Computed values

crystal & system & functional & remark & result \\
\hline
α-cristobalite SiO$_2$(101) surface with 4.9 single silanol groups per nm² & Zr atom (in C16H42N4Zr; bonded to 4 N, and to O of the surface) of reacted Zr(NEt2)4 (turned into C16H42N4Zr (with H2 from the slab, on O)), surface coverage 0.61 nm⁻² & r²SCAN ΔSCF on r²SCAN+rVV10 geometries & its lab check passed, but had no case like this; its calibration, in a metal, may not carry over; other products may be lower; less sure for a transition metal in a compound & Zr 3d5/2 BE (vs. E$_{vac}$ of the adsorbate-free surface, one-point calibration to experiment) 186.95 eV \\
adsorbate-free Ru (0001) facet & Zr atom (bonded to 4 N, and to Ru of the surface) of intact adsorbed Zr(NMe2)4, surface coverage 0.99 nm⁻² & r²SCAN ΔSCF on r²SCAN+rVV10 geometries & its lab check passed, but had no case like this; its calibration, in a metal, may not carry over; less sure for a transition metal in a compound & Zr 3d5/2 core-level binding energy (CLBE, Fermi-level reference, aligned to one measured peak) 179.91 eV \\